Simulation summary

r2SCAN gives tetragonal intermetallic Hf3Pd12Al (P4/mmm) a calculated energy gap of 0.00 eV.

r2SCAN predicts that orthorhombic intermetallic V4Ru3Ir (Pmmm) has a calculated energy gap of 0.00 eV.